Computed values

With harmonic transition-state theory on RPBE//rev-vdW-DF2, we obtain for SiH2Cl2* → SiHCl2* + H* on Cl-precovered Ni/Si-terminated NiSi(111) (6.9 Cl/nm²) (supercell area of 1.16 nm²) a log10 of the probability of reaction per impinging gas molecule at 300 °C, provided the layer does not block it of -18.3.

Calculations on a C atom (in C4H13AlN; bonded to 2 H, N and C) of the adsorbed product of the step O-H* + AlH3(NEtMe2) → O-AlH2(NEtMe2)* + H2 on hydroxylated α-Al2O3(0001) (15.3 bridging OH/nm²) (0.73 nm⁻² coverage) with r²SCAN ΔSCF on r²SCAN+rVV10 geometries (remark: not checked against measurements; the product may have lower forms) yield a core-level C 1s binding-energy shift (relative to C bonded to 2 H, N and C in gaseous AlH3(NEtMe2)) of -1.84 eV, an initial-state part of the C 1s shift (relative to C bonded to 2 H, N and C in gaseous AlH3(NEtMe2)) of -0.96 eV and a final-state (screening) part of the C 1s shift (relative to C bonded to 2 H, N and C in gaseous AlH3(NEtMe2)) of -0.88 eV.

With ωB97M-V/SMD//B3LYP-D4, we obtain for the aqueous cleavage of the In-O bond of In(OH)2(H2O)-OIn(OH)2(H2O) (a cluster model of In2O3) by H2PO4⁻ (3 further explicit waters, etchant at 1 mol/L, a path on which the metal first binds the new group) (remark: this method missed its lab check; the change with temperature is unreliable; the metal has fewer neighbors than in many solids, so may react far more easily than its film; the metal may hold too few waters; ωB97M-V's barriers on metals are below measured ones; forms with a further bridge, which can be much lower, were left out) a base-10 logarithm of the per-bond Eyring rate in s⁻¹ at 80 °C and an etchant concentration of 1 mol L⁻¹ of 6.3 and a base-10 logarithm of the per-bond Eyring rate in s⁻¹ at 160 °C and an etchant concentration of 1 mol L⁻¹ of 7.4.

Calculations on Ni at one outermost-plane N site of the N-terminated ε-TaN(10-11) slab with rev-vdW-DF2 (remark: this method missed its lab check on pure metals) yield a substitution energy (Ni taken from ferromagnetic solid Ni, N returned to gaseous NH3 minus 3/2 H2) of 2.22 eV and an energy change on moving the impurity to this site from an equivalent site 4.8 Å below the surface of -3.38 eV.

With r²SCAN+rVV10//rev-vdW-DF2, we obtain for the reaction MoF5* → MoF4* + F* on Si-terminated Mo3Si(110) precovered with 17.7 Si per nm² (1.35 nm² cell) (remark: the same calculation in rev-vdW-DF2 missed its lab check on clean surfaces' barriers; the surface itself rearranges; the barrier may be too high, as the path starts above the reactants' lowest state; the search may have missed a lower arrangement of the layer; the barrier may be too low, as DFT didn't follow the whole path) a transition-state energy relative to the adsorbed reactant of 0.48 eV and a transition-state energy relative to the separately adsorbed products of 0.87 eV.

Calculations on a Ga atom (neighbours O at 1.84, 1.86 and 1.87 Å; H at 1.60 Å; nearest metal Zn at 3.01 Å; 1.6 Å from the defect) at an O vacancy holding one H (charge +1; as H on metal; the missing O was bonded to 2 Ga and 1 Zn; nearest metals Ga at 1.7 Å, Zn at 2.2 Å, Ga at 2.9 Å, Ga at 3.0 Å and Zn at 3.3 Å) in In-Ga-Zn oxide (amorphous, 1:2:1 metal atomic ratio) with r²SCAN (remark: not checked against measurements; a learned potential made the glass; includes a lasting rearrangement of the glass; without the cell's charged background, about 0.2 eV higher per unit of positive charge; with the core hole its sign may differ) yield an initial-state chemical shift of the Ga 1s binding energy from its mean in the defect-free film of 0.20 eV and a ΔEB(Ga 1s, initial state) with respect to the same site in the defect-free cell of 0.30 eV.

Calculations on the HfSi(210) surface step from Si2H6* + F* to SiH3SiH2* + HF* (reaction on the Si-terminated slab, bulk cell b < c < a) with RPBE//rev-vdW-DF2 (remark: not checked against measurements; an adsorbate has partly split) yield an energy of reaction with all species adsorbed separately of 1.15 eV.

Calculations on a Ga atom (neighbours O at 1.90, 1.91, 1.97, 2.00 and 2.03 Å; H at 2.02 Å; nearest metal Ga at 2.81 Å; 1.86 Å from the defect) at an O vacancy holding one H (charge 0; as H on metal; the missing O was bonded to 3 Ga; nearest metals Ga at 1.9 Å, Ga at 1.9 Å, Ga at 2.5 Å, Ga at 3.3 Å and Ga at 3.5 Å) in amorphous In-Ga-O with In:Ga = 1:5 with LAK on r²SCAN geometries (remark: not checked against measurements; a learned potential made the glass; the isotropic part lacks core polarization; this form is never the stable one in HSE06) yield an a_iso for ⁶⁹Ga of 80.2 MHz, a ⁶⁹Ga principal hyperfine coupling (smallest in magnitude) of 76.0 MHz, an intermediate-magnitude principal value of the ⁶⁹Ga hyperfine tensor of 76.2 MHz and a principal value of A(⁶⁹Ga) with the largest magnitude of 88.4 MHz.